First-principles data

Compound, Space group, System, Theory, Calculated energy band gap [eV]
CdMgTe₂, "R3m, rhombohedral", "(112̄0) slab, 9.2 Å thick film", PBEsol, 1.9
Cu₂Rh, "I4/mmm, tetragonal", "(001) slab, 5.5 Å thick film", PBEsol, 0.0